Calculated properties

Compound	Space group	Case	Functional	Remark	Result
ordered In0.5Ga0.5As0.5Sb0.5	P3m1	-	r²SCAN	-	mass density 5.476 g/cm^3; mean NN distance 2.621 angstrom; cell parameter a 4.312 angstrom; c-axis lattice parameter 7.177 angstrom; average distance from the As site to its 4 nearest neighbors 2.604 angstrom
YRu	P63/mmc	-	PBEsol+DMFT	-	largest lasting magnetic moment of any d shell in the paramagnetic regime 0.044 μB; largest instantaneous d-shell moment m_inst 1.466 μB; QP mass enhancement 1.087
Y4H11F	Cm	-	HSE06	doubtful	directional harmonic mean hole mass ⟨1/mh*⟩⁻¹ 0.232 m_e
Hf2SnSe6	P-31m	-	rev-vdW-DF2	-	cell volume per atom 25.5 Å3/atom
Ba2SnTe3	C2/c	at 4.5 GPa	r²SCAN	-	calculated Eg 1.63 eV
InAl5As5Sb	Cm	on the lattice of InAl5P5Sb	evGW0@r2SCAN	-	calculated Eg 1.59 eV
CsVCl3	P63/mmc	-	HSE06	doubtful: the run may have ended in a false, metastable or unconverged electronic or spin state	calculated Eg 0.00 eV
Co3Ru2Si5	C2/m	-	MACE-MPA-0 (machine-learned potential)	-	cell volume per atom 11.7 Å3/atom